Relaxed structures from a DFT study of these cases:
- a 2-atom Re cluster on bare cubic TaN(100), distorted
- a single Re adatom on bare cubic TaN(100), distorted
- a 3-atom Re cluster on bare cubic TaN(100), distorted
- a 4-atom Re cluster on bare cubic TaN(100), distorted
- a 5-atom Re cluster on bare cubic TaN(100), distorted
- a 6-atom Re cluster on bare cubic TaN(100), distorted

They can include metastable forms and reference structures, such as a clean host or a free molecule. Learned potentials proposed many of the starting structures, and made any amorphous part.

A slab (N48ReTa48), relaxed in PBEsol with the first 32 atoms held:
97
Lattice="12.4087 0 0 0 12.4087 0 0 0 23.4" pbc="T T F"
N 0 0 2
N 3.102 0 2
N 6.204 0 2
N 9.307 0 2
Ta 1.551 1.551 2
Ta 4.653 1.551 2
Ta 7.755 1.551 2
Ta 10.858 1.551 2
N 0 3.102 2
N 3.102 3.102 2
N 6.204 3.102 2
N 9.307 3.102 2
Ta 1.551 4.653 2
Ta 4.653 4.653 2
Ta 7.755 4.653 2
Ta 10.858 4.653 2
N 0 6.204 2
N 3.102 6.204 2
N 6.204 6.204 2
N 9.307 6.204 2
Ta 1.551 7.755 2
Ta 4.653 7.755 2
Ta 7.755 7.755 2
Ta 10.858 7.755 2
N 0 9.306 2
N 3.102 9.306 2
N 6.204 9.306 2
N 9.307 9.306 2
Ta 1.551 10.858 2
Ta 4.653 10.858 2
Ta 7.755 10.858 2
Ta 10.858 10.858 2
Ta 0.178 0 4.132
Ta 6.386 0 4.076
N 4.666 1.395 4.131
N 10.874 1.377 4.091
N 1.55 1.724 4.112
N 7.778 1.715 4.14
Ta 6.081 3.094 4.144
N 1.544 4.479 4.115
N 7.769 4.489 4.115
N 4.671 4.821 4.125
N 10.887 4.839 4.11
Ta 0.185 6.204 4.146
Ta 6.356 6.204 4.129
N 4.671 7.587 4.125
N 10.887 7.569 4.11
N 1.544 7.93 4.114
N 7.769 7.919 4.115
Ta 6.081 9.314 4.144
N 1.55 10.684 4.112
N 7.778 10.694 4.141
N 4.666 11.014 4.131
N 10.875 11.032 4.091
Ta 2.993 0 4.193
Ta 9.147 0 4.234
Ta 3.226 3.103 4.213
Ta 9.449 3.102 4.196
Ta 12.264 3.114 4.152
Ta 2.978 6.204 4.179
Ta 9.204 6.204 4.209
Ta 3.226 9.305 4.213
Ta 9.449 9.306 4.196
Ta 12.264 9.294 4.152
N 6.033 -0.001 6.158
Ta 1.607 1.585 6.202
Ta 10.867 1.617 6.18
Ta 1.615 4.621 6.205
Ta 4.568 4.594 6.21
Ta 10.807 4.643 6.198
Ta 7.838 4.717 6.202
Ta 7.838 7.692 6.202
Ta 1.615 7.786 6.205
Ta 4.568 7.814 6.21
Ta 10.807 7.766 6.198
Ta 1.607 10.823 6.202
Ta 10.867 10.792 6.18
Ta 4.545 1.648 6.254
Ta 4.544 10.759 6.253
N 0.048 0 6.387
Ta 7.782 1.479 6.403
N 6.214 3.136 6.372
N 0.028 6.204 6.399
N 6.208 6.204 6.382
N 6.213 9.272 6.372
Ta 7.783 10.931 6.403
N 3.094 0 6.503
N 9.484 0 6.465
N 9.276 3.076 6.531
N 12.403 3.129 6.47
N 3.113 6.204 6.541
N 9.276 9.333 6.531
N 12.403 9.279 6.47
N 9.363 6.204 6.628
N 3.058 3.126 6.71
N 3.058 9.281 6.711
Re 6.578 0.001 8.018

A slab (N48ReTa48, net moment 0.2 μB), relaxed in PBEsol with the first 32 atoms held:
97
Lattice="12.4087 0 0 0 12.4087 0 0 0 23.4" pbc="T T F"
N 0 0 2
N 3.102 0 2
N 6.204 0 2
N 9.307 0 2
Ta 1.551 1.551 2
Ta 4.653 1.551 2
Ta 7.755 1.551 2
Ta 10.858 1.551 2
N 0 3.102 2
N 3.102 3.102 2
N 6.204 3.102 2
N 9.307 3.102 2
Ta 1.551 4.653 2
Ta 4.653 4.653 2
Ta 7.755 4.653 2
Ta 10.858 4.653 2
N 0 6.204 2
N 3.102 6.204 2
N 6.204 6.204 2
N 9.307 6.204 2
Ta 1.551 7.755 2
Ta 4.653 7.755 2
Ta 7.755 7.755 2
Ta 10.858 7.755 2
N 0 9.306 2
N 3.102 9.306 2
N 6.204 9.306 2
N 9.307 9.306 2
Ta 1.551 10.858 2
Ta 4.653 10.858 2
Ta 7.755 10.858 2
Ta 10.858 10.858 2
Ta 2.975 0 4.129
N 4.651 1.395 4.127
N 10.857 1.371 4.107
N 1.576 1.723 4.118
N 7.768 1.718 4.109
Ta 3.245 3.112 4.127
Ta 9.49 3.082 4.137
N 1.544 4.507 4.063
N 7.784 4.465 4.107
N 4.642 4.829 4.113
Ta 9.127 6.204 4.109
N 4.642 7.579 4.112
N 1.544 7.902 4.063
N 7.784 7.943 4.107
Ta 3.245 9.296 4.127
Ta 9.49 9.326 4.137
N 1.576 10.685 4.118
N 7.768 10.69 4.109
N 4.651 11.013 4.127
N 10.857 11.038 4.107
Ta 0.121 0 4.202
Ta 6.336 0 4.214
Ta 9.162 0 4.152
Ta 6.1 3.106 4.203
Ta 12.287 3.132 4.195
N 10.812 4.8 4.151
Ta 2.924 6.204 4.174
Ta 6.322 6.204 4.186
N 10.812 7.609 4.151
Ta 6.1 9.302 4.203
Ta 12.286 9.277 4.195
Ta 0.056 6.204 4.312
Ta 1.461 1.453 6.207
Ta 7.681 1.526 6.201
Ta 10.929 1.5 6.194
Ta 4.742 1.598 6.211
Ta 4.75 4.601 6.196
Ta 7.648 4.653 6.185
Ta 4.75 7.807 6.196
Ta 7.648 7.755 6.184
Ta 4.742 10.81 6.21
Ta 7.681 10.882 6.201
Ta 10.929 10.909 6.194
Ta 1.461 10.955 6.207
N 9.35 3.129 6.335
Ta 1.548 4.658 6.321
N 9.166 6.204 6.269
Ta 1.548 7.75 6.321
N 9.35 9.28 6.335
N 3.108 0 6.396
N 3.129 3.065 6.379
Ta 10.954 4.744 6.369
N 3.217 6.204 6.351
Ta 10.954 7.664 6.369
N 3.129 9.344 6.379
N 9.277 0 6.452
N 0.012 3.06 6.498
N 0.012 9.348 6.497
N 6.182 0 6.611
N 6.176 6.204 6.579
N 12.382 0 6.732
N 6.246 3.079 6.661
N 6.246 9.329 6.661
N 11.164 6.204 7.784
Re 0.599 6.204 8.015

A slab (N48ReTa48, net moment 1 μB), relaxed in r2SCAN+rVV10 with the first 32 atoms held:
97
Lattice="12.4087 0 0 0 12.4087 0 0 0 23.4" pbc="T T F"
N 0 0 2
N 3.102 0 2
N 6.204 0 2
N 9.307 0 2
Ta 1.551 1.551 2
Ta 4.653 1.551 2
Ta 7.755 1.551 2
Ta 10.858 1.551 2
N 0 3.102 2
N 3.102 3.102 2
N 6.204 3.102 2
N 9.307 3.102 2
Ta 1.551 4.653 2
Ta 4.653 4.653 2
Ta 7.755 4.653 2
Ta 10.858 4.653 2
N 0 6.204 2
N 3.102 6.204 2
N 6.204 6.204 2
N 9.307 6.204 2
Ta 1.551 7.755 2
Ta 4.653 7.755 2
Ta 7.755 7.755 2
Ta 10.858 7.755 2
N 0 9.306 2
N 3.102 9.306 2
N 6.204 9.306 2
N 9.307 9.306 2
Ta 1.551 10.858 2
Ta 4.653 10.858 2
Ta 7.755 10.858 2
Ta 10.858 10.858 2
Ta 0.195 0.005 4.134
Ta 6.379 0.009 4.085
N 4.653 1.393 4.15
N 10.86 1.357 4.112
N 1.528 1.738 4.106
N 7.783 1.725 4.13
Ta 6.073 3.085 4.129
Ta 12.223 3.106 4.145
N 1.517 4.467 4.127
N 4.691 4.828 4.146
N 10.921 4.857 4.103
Ta 6.375 6.211 4.112
N 10.925 7.564 4.121
N 7.766 7.936 4.137
N 1.516 7.954 4.109
Ta 6.072 9.323 4.128
Ta 12.227 9.32 4.147
N 1.533 10.681 4.123
N 7.781 10.698 4.122
N 4.657 11.023 4.132
N 10.85 11.067 4.075
Ta 2.976 0.004 4.198
Ta 3.21 3.109 4.24
Ta 9.459 3.104 4.216
N 7.761 4.486 4.151
Ta 0.233 6.211 4.153
Ta 2.979 6.208 4.186
Ta 9.22 6.208 4.232
N 4.686 7.588 4.16
Ta 3.212 9.304 4.24
Ta 9.462 9.311 4.213
Ta 9.112 0.007 4.334
Ta 1.649 1.6 6.21
Ta 10.857 1.622 6.196
Ta 4.53 4.548 6.239
Ta 1.65 4.579 6.228
Ta 10.768 4.685 6.207
Ta 7.88 4.752 6.24
Ta 7.887 7.655 6.233
Ta 10.777 7.707 6.217
Ta 1.657 7.81 6.217
Ta 4.541 7.848 6.244
Ta 1.646 10.791 6.222
Ta 10.861 10.765 6.178
N 5.998 12.403 6.178
Ta 4.512 1.658 6.277
N 6.209 3.127 6.348
N 6.213 9.284 6.345
Ta 4.51 10.739 6.266
Ta 7.776 1.468 6.446
N 12.394 3.135 6.447
N 0.038 6.201 6.367
N 6.232 6.206 6.353
Ta 7.779 10.948 6.446
N 0.061 12.407 6.357
N 12.396 9.264 6.451
N 3.094 12.403 6.537
N 9.551 12.402 6.539
N 9.27 3.074 6.572
N 3.137 6.199 6.556
N 9.274 9.331 6.564
N 9.37 6.202 6.834
N 3.054 3.117 6.889
N 3.056 9.279 6.883
Re 6.632 0.004 8.046

A slab (N48ReTa48), relaxed in RPBE with the first 32 atoms held:
97
Lattice="12.4087 0 0 0 12.4087 0 0 0 23.4" pbc="T T F"
N 0 0 2
N 3.102 0 2
N 6.204 0 2
N 9.307 0 2
Ta 1.551 1.551 2
Ta 4.653 1.551 2
Ta 7.755 1.551 2
Ta 10.858 1.551 2
N 0 3.102 2
N 3.102 3.102 2
N 6.204 3.102 2
N 9.307 3.102 2
Ta 1.551 4.653 2
Ta 4.653 4.653 2
Ta 7.755 4.653 2
Ta 10.858 4.653 2
N 0 6.204 2
N 3.102 6.204 2
N 6.204 6.204 2
N 9.307 6.204 2
Ta 1.551 7.755 2
Ta 4.653 7.755 2
Ta 7.755 7.755 2
Ta 10.858 7.755 2
N 0 9.306 2
N 3.102 9.306 2
N 6.204 9.306 2
N 9.307 9.306 2
Ta 1.551 10.858 2
Ta 4.653 10.858 2
Ta 7.755 10.858 2
Ta 10.858 10.858 2
Ta 6.362 0 4.123
N 10.841 1.368 4.14
N 10.841 11.041 4.14
Ta 0.157 0 4.182
Ta 2.999 0 4.247
N 4.663 1.403 4.192
N 1.533 1.708 4.157
N 7.782 1.704 4.169
Ta 6.093 3.087 4.181
Ta 12.252 3.101 4.197
N 1.525 4.482 4.162
N 7.763 4.498 4.179
N 4.673 4.805 4.189
N 10.901 4.832 4.153
Ta 0.192 6.204 4.208
Ta 2.986 6.204 4.233
Ta 6.342 6.204 4.168
N 4.673 7.603 4.189
N 10.901 7.576 4.153
N 1.525 7.926 4.162
N 7.764 7.91 4.179
Ta 6.092 9.321 4.181
Ta 12.252 9.307 4.197
N 1.533 10.7 4.157
N 7.782 10.704 4.169
N 4.663 11.005 4.192
Ta 3.194 3.103 4.272
Ta 9.441 3.103 4.259
Ta 9.223 6.204 4.268
Ta 3.194 9.305 4.272
Ta 9.441 9.305 4.259
Ta 9.132 0 4.393
N 6.004 0 6.259
Ta 1.63 1.626 6.31
Ta 10.866 1.615 6.283
Ta 1.64 4.581 6.318
Ta 4.539 4.565 6.325
Ta 7.87 4.748 6.322
Ta 10.78 4.696 6.307
Ta 7.87 7.66 6.322
Ta 10.78 7.712 6.306
Ta 1.64 7.828 6.318
Ta 4.54 7.843 6.325
Ta 1.63 10.782 6.31
Ta 10.866 10.793 6.283
Ta 4.509 1.663 6.375
N 6.211 3.132 6.447
N 6.211 9.276 6.447
Ta 4.509 10.745 6.375
N 0.05 0 6.459
Ta 7.767 1.477 6.541
N 0.035 6.204 6.473
N 6.207 6.204 6.453
Ta 7.767 10.931 6.541
N 3.074 0 6.623
N 12.388 3.139 6.579
N 12.388 9.269 6.579
N 9.516 0 6.658
N 9.276 3.078 6.675
N 3.116 6.204 6.656
N 9.276 9.33 6.675
N 3.063 3.128 7.03
N 9.353 6.204 6.96
N 3.063 9.28 7.03
Re 6.575 -0.001 8.169

A slab (N48Re2Ta48), relaxed in PBEsol with the first 32 atoms held:
98
Lattice="12.4087 0 0 0 12.4087 0 0 0 23.4" pbc="T T F"
N 0 0 2
N 3.102 0 2
N 6.204 0 2
N 9.307 0 2
Ta 1.551 1.551 2
Ta 4.653 1.551 2
Ta 7.755 1.551 2
Ta 10.858 1.551 2
N 0 3.102 2
N 3.102 3.102 2
N 6.204 3.102 2
N 9.307 3.102 2
Ta 1.551 4.653 2
Ta 4.653 4.653 2
Ta 7.755 4.653 2
Ta 10.858 4.653 2
N 0 6.204 2
N 3.102 6.204 2
N 6.204 6.204 2
N 9.307 6.204 2
Ta 1.551 7.755 2
Ta 4.653 7.755 2
Ta 7.755 7.755 2
Ta 10.858 7.755 2
N 0 9.306 2
N 3.102 9.306 2
N 6.204 9.306 2
N 9.307 9.306 2
Ta 1.551 10.858 2
Ta 4.653 10.858 2
Ta 7.755 10.858 2
Ta 10.858 10.858 2
N 4.65 1.378 4.108
N 10.848 1.382 4.097
N 1.563 1.729 4.108
N 7.771 1.72 4.111
Ta 3.268 3.102 4.146
Ta 9.456 3.102 4.135
N 1.563 4.475 4.108
N 7.77 4.484 4.111
N 4.65 4.826 4.108
N 10.848 4.822 4.097
Ta 9.158 6.219 4.144
N 4.647 7.582 4.116
N 1.562 7.916 4.126
N 7.747 7.923 4.132
Ta 9.466 9.306 4.097
Ta 12.253 9.306 4.089
N 1.562 10.697 4.126
N 7.747 10.69 4.132
N 4.648 11.031 4.116
Ta 9.158 12.394 4.144
Ta 2.956 0.007 4.177
Ta 6.331 -0.001 4.208
Ta 6.072 3.102 4.175
Ta 12.286 3.102 4.188
Ta 0.138 6.211 4.188
Ta 2.956 6.197 4.177
Ta 6.332 6.205 4.208
N 10.861 7.607 4.203
Ta 3.254 9.306 4.165
Ta 6.076 9.306 4.194
N 10.861 11.006 4.203
Ta 0.138 12.402 4.188
Ta 1.534 1.509 6.195
Ta 4.701 1.549 6.197
Ta 7.695 1.5 6.196
Ta 10.914 1.618 6.185
Ta 10.914 4.586 6.185
Ta 1.534 4.695 6.195
Ta 4.701 4.655 6.197
Ta 7.695 4.704 6.196
Ta 4.691 7.753 6.211
N 9.304 9.306 6.168
N 12.4 9.306 6.173
Ta 4.691 10.86 6.211
Ta 1.556 7.685 6.278
Ta 7.685 7.685 6.278
Ta 1.557 10.928 6.278
Ta 7.685 10.928 6.278
N 9.304 0.084 6.425
N 3.122 3.102 6.429
N 9.296 3.102 6.411
N 9.304 6.12 6.425
Ta 10.868 7.59 6.438
N 3.107 9.306 6.422
Ta 10.867 11.023 6.438
N 3.123 0.011 6.506
N 12.405 0.073 6.527
N 0.062 3.102 6.549
N 6.218 3.102 6.54
N 12.405 6.131 6.527
N 3.123 6.193 6.506
N 6.216 9.306 6.519
N 6.167 0.009 6.637
N 6.167 6.196 6.637
Re 9.624 9.306 8.065
Re 12.048 9.306 8.071

A slab (N48Re2Ta48, net moment 2.1 μB), relaxed in PBEsol with the first 32 atoms held:
98
Lattice="12.4087 0 0 0 12.4087 0 0 0 23.4" pbc="T T F"
N 0 0 2
N 3.102 0 2
N 6.204 0 2
N 9.307 0 2
Ta 1.551 1.551 2
Ta 4.653 1.551 2
Ta 7.755 1.551 2
Ta 10.858 1.551 2
N 0 3.102 2
N 3.102 3.102 2
N 6.204 3.102 2
N 9.307 3.102 2
Ta 1.551 4.653 2
Ta 4.653 4.653 2
Ta 7.755 4.653 2
Ta 10.858 4.653 2
N 0 6.204 2
N 3.102 6.204 2
N 6.204 6.204 2
N 9.307 6.204 2
Ta 1.551 7.755 2
Ta 4.653 7.755 2
Ta 7.755 7.755 2
Ta 10.858 7.755 2
N 0 9.306 2
N 3.102 9.306 2
N 6.204 9.306 2
N 9.307 9.306 2
Ta 1.551 10.858 2
Ta 4.653 10.858 2
Ta 7.755 10.858 2
Ta 10.858 10.858 2
Ta 9.155 0.001 4.138
N 4.668 1.361 4.104
N 10.87 1.389 4.109
N 1.538 1.713 4.109
N 7.741 1.741 4.104
Ta 3.253 3.1 4.139
Ta 9.448 3.133 4.132
N 1.568 4.467 4.11
N 7.746 4.486 4.104
N 4.621 4.829 4.113
N 10.853 4.84 4.096
N 4.622 7.582 4.126
N 10.846 7.574 4.128
N 1.562 7.937 4.128
N 7.787 7.928 4.125
N 1.556 10.671 4.096
N 7.787 10.681 4.114
N 4.662 11.024 4.104
N 10.841 11.043 4.109
Ta 2.961 12.378 4.132
Ta 0.152 0.005 4.187
Ta 6.063 3.107 4.195
Ta 12.256 3.097 4.186
Ta 0.121 6.206 4.205
Ta 2.933 6.214 4.151
Ta 6.314 6.207 4.186
Ta 9.154 6.205 4.156
Ta 3.254 9.305 4.156
Ta 6.094 9.303 4.186
Ta 9.476 9.297 4.151
Ta 12.287 9.305 4.205
Ta 6.346 12.402 4.195
Ta 1.848 1.526 6.236
Ta 7.679 1.527 6.192
Ta 4.73 1.573 6.192
Ta 10.561 1.572 6.236
Ta 4.699 4.636 6.201
Ta 1.484 4.726 6.201
Ta 7.711 4.717 6.194
Ta 10.895 4.674 6.189
Ta 1.478 7.73 6.219
Ta 7.661 7.728 6.212
Ta 4.748 7.782 6.212
Ta 10.931 7.779 6.219
Ta 1.515 10.838 6.189
Ta 4.698 10.791 6.194
Ta 10.926 10.785 6.201
Ta 7.71 10.874 6.201
N 3.154 3.164 6.444
N 9.233 3.175 6.42
N 3.094 6.223 6.409
N 9.29 6.24 6.432
N 3.119 9.269 6.431
N 9.316 9.287 6.409
N 3.177 12.334 6.421
N 9.254 12.345 6.444
N 0.018 0.026 6.504
N 12.39 3.077 6.504
N 6.225 3.118 6.569
N 6.17 6.19 6.604
N 12.377 6.199 6.62
N 0.032 9.311 6.618
N 6.24 9.319 6.604
N 6.184 12.391 6.569
Re 12.404 1.555 8.047
Re 12.35 1.554 10.226

A slab (N48Re2Ta48), relaxed in PBEsol with the first 32 atoms held:
98
Lattice="12.4087 0 0 0 12.4087 0 0 0 23.4" pbc="T T F"
N 0 0 2
N 3.102 0 2
N 6.204 0 2
N 9.307 0 2
Ta 1.551 1.551 2
Ta 4.653 1.551 2
Ta 7.755 1.551 2
Ta 10.858 1.551 2
N 0 3.102 2
N 3.102 3.102 2
N 6.204 3.102 2
N 9.307 3.102 2
Ta 1.551 4.653 2
Ta 4.653 4.653 2
Ta 7.755 4.653 2
Ta 10.858 4.653 2
N 0 6.204 2
N 3.102 6.204 2
N 6.204 6.204 2
N 9.307 6.204 2
Ta 1.551 7.755 2
Ta 4.653 7.755 2
Ta 7.755 7.755 2
Ta 10.858 7.755 2
N 0 9.306 2
N 3.102 9.306 2
N 6.204 9.306 2
N 9.307 9.306 2
Ta 1.551 10.858 2
Ta 4.653 10.858 2
Ta 7.755 10.858 2
Ta 10.858 10.858 2
Ta 2.914 -0.001 4.116
Ta 9.118 0 4.101
N 4.64 1.388 4.137
N 1.513 1.7 4.102
N 7.778 1.733 4.112
Ta 3.24 3.091 4.121
Ta 9.488 3.122 4.144
N 1.562 4.49 4.104
N 7.771 4.481 4.102
N 4.655 4.81 4.133
N 10.842 4.847 4.096
Ta 2.983 6.205 4.126
Ta 9.138 6.204 4.149
N 4.657 7.598 4.133
N 10.843 7.561 4.096
N 1.56 7.918 4.105
N 7.769 7.927 4.101
Ta 3.239 9.315 4.121
Ta 9.488 9.285 4.143
N 1.514 10.708 4.104
N 7.779 10.675 4.112
N 4.639 11.019 4.135
Ta 6.303 -0.001 4.19
N 10.814 1.402 4.159
Ta 6.102 3.099 4.213
Ta 12.262 3.086 4.173
Ta 0.118 6.204 4.211
Ta 6.349 6.204 4.19
Ta 6.101 9.309 4.214
Ta 12.263 9.322 4.172
N 10.813 11.006 4.159
Ta 0.06 12.407 4.336
N 3.247 0.001 6.153
N 9.164 0 6.244
Ta 7.665 1.59 6.192
Ta 4.758 4.591 6.217
Ta 7.692 4.639 6.193
Ta 10.933 4.647 6.185
Ta 1.482 4.73 6.183
Ta 1.48 7.679 6.184
Ta 4.757 7.816 6.216
Ta 7.693 7.767 6.193
Ta 10.934 7.762 6.185
Ta 7.666 10.821 6.191
Ta 4.773 1.67 6.291
Ta 4.772 10.739 6.291
Ta 10.959 1.455 6.392
Ta 1.576 1.612 6.362
N 9.353 3.073 6.366
N 3.13 3.201 6.36
N 3.113 6.204 6.384
N 9.292 6.204 6.401
N 3.129 9.206 6.36
N 9.354 9.335 6.365
Ta 1.58 10.796 6.363
Ta 10.959 10.95 6.393
N 6.193 0 6.495
N 0.032 3.13 6.497
N 0.033 9.28 6.499
N 6.208 6.204 6.551
N 6.265 3.142 6.728
N 12.37 6.204 6.653
N 6.266 9.267 6.723
N 11.159 12.403 7.815
Re 0.643 0.004 8.056
Re 3.074 12.4 8.058

A slab (N48Re2Ta48, net moment 1.1 μB), relaxed in r2SCAN+rVV10 with the first 32 atoms held:
98
Lattice="12.4087 0 0 0 12.4087 0 0 0 23.4" pbc="T T F"
N 0 0 2
N 3.102 0 2
N 6.204 0 2
N 9.307 0 2
Ta 1.551 1.551 2
Ta 4.653 1.551 2
Ta 7.755 1.551 2
Ta 10.858 1.551 2
N 0 3.102 2
N 3.102 3.102 2
N 6.204 3.102 2
N 9.307 3.102 2
Ta 1.551 4.653 2
Ta 4.653 4.653 2
Ta 7.755 4.653 2
Ta 10.858 4.653 2
N 0 6.204 2
N 3.102 6.204 2
N 6.204 6.204 2
N 9.307 6.204 2
Ta 1.551 7.755 2
Ta 4.653 7.755 2
Ta 7.755 7.755 2
Ta 10.858 7.755 2
N 0 9.306 2
N 3.102 9.306 2
N 6.204 9.306 2
N 9.307 9.306 2
Ta 1.551 10.858 2
Ta 4.653 10.858 2
Ta 7.755 10.858 2
Ta 10.858 10.858 2
N 4.633 1.37 4.123
N 10.846 1.378 4.136
N 7.785 1.732 4.125
N 1.581 1.757 4.104
Ta 3.311 3.11 4.142
Ta 9.476 3.105 4.109
N 1.588 4.465 4.133
N 7.785 4.485 4.146
N 10.841 4.843 4.114
N 4.63 4.852 4.104
Ta 9.142 6.235 4.118
N 4.637 7.58 4.137
N 1.551 7.947 4.103
N 7.741 7.941 4.141
Ta 9.476 9.319 4.103
Ta 12.221 9.321 4.08
N 1.557 10.684 4.123
N 4.633 11.051 4.107
Ta 9.15 12.388 4.126
Ta 2.924 0.016 4.173
Ta 6.324 0.005 4.248
Ta 6.069 3.108 4.182
Ta 12.292 3.108 4.239
Ta 0.148 6.216 4.208
Ta 2.926 6.21 4.185
Ta 6.322 6.209 4.249
N 10.862 7.609 4.223
Ta 3.284 9.314 4.159
Ta 6.069 9.314 4.214
N 7.743 10.689 4.162
N 10.861 11.024 4.232
Ta 0.145 12.406 4.216
Ta 1.495 1.511 6.202
Ta 4.732 1.505 6.219
Ta 7.654 1.457 6.218
Ta 10.961 1.642 6.217
Ta 10.966 4.549 6.204
Ta 1.501 4.67 6.216
Ta 4.739 4.686 6.208
Ta 7.66 4.737 6.228
Ta 4.721 7.718 6.236
N 0.005 9.302 6.179
N 9.276 9.3 6.175
Ta 4.721 10.873 6.216
Ta 1.56 7.663 6.27
Ta 7.643 7.657 6.302
Ta 1.551 10.939 6.278
Ta 7.645 10.943 6.309
N 9.309 0.073 6.396
N 3.143 3.1 6.385
N 9.311 3.103 6.368
N 9.31 6.131 6.383
N 3.11 9.301 6.391
N 3.108 0.013 6.502
N 3.112 6.179 6.51
Ta 10.862 7.629 6.493
Ta 10.854 10.976 6.502
N 12.379 0.051 6.569
N 6.232 3.098 6.559
N 12.383 6.142 6.554
N 6.219 9.301 6.562
N 0.094 3.097 6.684
N 6.154 0.002 6.794
N 6.162 6.193 6.804
Re 9.597 9.307 8.1
Re 12.063 9.295 8.102

A slab (N48Re2Ta48, net moment 0.7 μB), relaxed in RPBE with the first 32 atoms held:
98
Lattice="12.4087 0 0 0 12.4087 0 0 0 23.4" pbc="T T F"
N 0 0 2
N 3.102 0 2
N 6.204 0 2
N 9.307 0 2
Ta 1.551 1.551 2
Ta 4.653 1.551 2
Ta 7.755 1.551 2
Ta 10.858 1.551 2
N 0 3.102 2
N 3.102 3.102 2
N 6.204 3.102 2
N 9.307 3.102 2
Ta 1.551 4.653 2
Ta 4.653 4.653 2
Ta 7.755 4.653 2
Ta 10.858 4.653 2
N 0 6.204 2
N 3.102 6.204 2
N 6.204 6.204 2
N 9.307 6.204 2
Ta 1.551 7.755 2
Ta 4.653 7.755 2
Ta 7.755 7.755 2
Ta 10.858 7.755 2
N 0 9.306 2
N 3.102 9.306 2
N 6.204 9.306 2
N 9.307 9.306 2
Ta 1.551 10.858 2
Ta 4.653 10.858 2
Ta 7.755 10.858 2
Ta 10.858 10.858 2
Ta 9.455 9.306 4.135
Ta 12.265 9.306 4.118
Ta 2.955 0.006 4.227
N 4.644 1.381 4.153
N 10.847 1.388 4.153
N 1.569 1.726 4.157
N 7.771 1.708 4.168
Ta 3.273 3.102 4.191
Ta 6.078 3.102 4.227
Ta 9.446 3.102 4.166
N 1.569 4.478 4.157
N 7.771 4.496 4.168
N 4.645 4.823 4.153
N 10.847 4.816 4.153
Ta 2.955 6.198 4.227
Ta 9.167 6.224 4.177
N 4.641 7.593 4.162
N 1.558 7.913 4.18
N 7.754 7.918 4.204
Ta 3.253 9.306 4.216
N 1.558 10.699 4.18
N 7.754 10.695 4.204
N 4.641 11.02 4.162
Ta 9.167 12.388 4.177
Ta 12.302 3.102 4.264
Ta 0.127 6.213 4.266
Ta 6.312 6.211 4.277
N 10.862 7.614 4.278
Ta 6.095 9.306 4.269
N 10.862 10.998 4.278
Ta 0.127 12.4 4.266
Ta 6.311 12.402 4.277
Ta 1.518 1.534 6.296
Ta 4.721 1.51 6.304
Ta 7.666 1.482 6.302
Ta 10.946 1.634 6.29
Ta 10.946 4.569 6.29
Ta 1.518 4.67 6.296
Ta 4.721 4.694 6.304
Ta 7.666 4.723 6.302
Ta 4.714 7.725 6.317
N 9.306 9.306 6.26
N 12.385 9.306 6.26
Ta 4.714 10.888 6.318
Ta 1.546 7.682 6.395
Ta 7.663 7.675 6.408
Ta 1.546 10.93 6.395
Ta 7.662 10.938 6.408
N 9.306 0.081 6.503
N 3.139 3.102 6.508
N 9.294 3.102 6.474
N 9.306 6.122 6.503
N 3.112 9.306 6.494
N 3.109 0.011 6.632
N 3.109 6.193 6.633
Ta 10.864 7.612 6.576
Ta 10.864 11 6.576
N 12.4 0.073 6.682
N 6.214 3.102 6.671
N 12.4 6.13 6.682
N 6.214 9.306 6.672
N 0.069 3.102 6.795
N 6.172 0.011 6.918
N 6.172 6.193 6.918
Re 9.601 9.306 8.223
Re 12.071 9.306 8.22

A slab (N48Re2Ta48, net moment 1.7 μB), relaxed in r2SCAN+rVV10 with the first 32 atoms held:
98
Lattice="12.4087 0 0 0 12.4087 0 0 0 23.4" pbc="T T F"
N 0 0 2
N 3.102 0 2
N 6.204 0 2
N 9.307 0 2
Ta 1.551 1.551 2
Ta 4.653 1.551 2
Ta 7.755 1.551 2
Ta 10.858 1.551 2
N 0 3.102 2
N 3.102 3.102 2
N 6.204 3.102 2
N 9.307 3.102 2
Ta 1.551 4.653 2
Ta 4.653 4.653 2
Ta 7.755 4.653 2
Ta 10.858 4.653 2
N 0 6.204 2
N 3.102 6.204 2
N 6.204 6.204 2
N 9.307 6.204 2
Ta 1.551 7.755 2
Ta 4.653 7.755 2
Ta 7.755 7.755 2
Ta 10.858 7.755 2
N 0 9.306 2
N 3.102 9.306 2
N 6.204 9.306 2
N 9.307 9.306 2
Ta 1.551 10.858 2
Ta 4.653 10.858 2
Ta 7.755 10.858 2
Ta 10.858 10.858 2
Ta 2.914 0.007 4.141
Ta 9.17 0.043 4.124
N 4.647 1.371 4.112
N 10.917 1.377 4.09
N 1.508 1.74 4.089
N 7.726 1.758 4.121
Ta 3.275 3.088 4.141
Ta 9.445 3.115 4.131
N 1.562 4.45 4.131
N 4.575 4.833 4.108
N 10.825 4.859 4.102
Ta 9.134 6.236 4.111
N 4.593 7.567 4.123
N 1.617 7.958 4.111
Ta 9.47 9.292 4.126
N 1.623 10.659 4.113
N 7.8 10.702 4.143
N 10.826 11.034 4.14
N 4.626 11.063 4.086
Ta 6.317 0.007 4.223
Ta 6.049 3.123 4.206
Ta 12.244 3.106 4.247
N 7.771 4.498 4.158
Ta 0.13 6.224 4.198
Ta 2.876 6.201 4.16
Ta 6.278 6.208 4.223
N 10.845 7.58 4.163
N 7.76 7.949 4.156
Ta 3.326 9.318 4.166
Ta 6.067 9.313 4.187
Ta 12.331 9.3 4.227
Ta 0.176 12.39 4.198
Ta 4.771 1.512 6.216
Ta 7.605 1.482 6.224
Ta 10.944 4.606 6.192
Ta 1.419 4.666 6.218
Ta 4.754 4.713 6.221
Ta 7.62 4.762 6.248
Ta 7.605 7.644 6.246
Ta 4.757 7.687 6.23
Ta 1.436 7.787 6.225
Ta 1.45 10.745 6.223
Ta 11.002 10.723 6.241
Ta 4.75 10.885 6.197
Ta 7.667 10.963 6.227
Ta 1.773 1.508 6.251
Ta 10.621 1.626 6.251
Ta 10.967 7.845 6.252
N 3.146 3.131 6.393
N 9.216 3.16 6.398
N 3.056 6.212 6.389
N 9.281 6.231 6.355
N 3.15 9.281 6.384
N 9.317 9.311 6.354
N 3.14 12.346 6.41
N 9.27 12.393 6.399
N 0.01 12.387 6.536
N 0.004 3.028 6.614
N 6.216 3.114 6.59
N 12.353 6.213 6.613
N 6.247 9.314 6.558
N 6.174 12.394 6.832
N 6.155 6.2 6.895
N 0.035 9.285 6.903
Re 12.393 1.419 8.138
Re 12.379 1.244 10.353
